Calculated properties

Q: What does LAK on r2SCAN geometries give for a Zn atom (bonded to 4 O; 3.88 Å from the defect) at an O vacancy holding two H (charge +2; as one H on metal and a hydroxyl; the missing O was bonded to 2 In, 1 Ga and 1 Zn; nearest metals Ga at 1.7 Å, Zn at 2.2 Å, In at 2.3 Å, In at 2.3 Å and In at 3.7 Å) in melt-quenched amorphous InGaZnO4 (quench rate 270 K/ps) (remark: such values missed their lab check; a learned potential made the glass)?
A: The nuclear quadrupole coupling constant C_Q of ⁶⁷Zn is 26.9 MHz.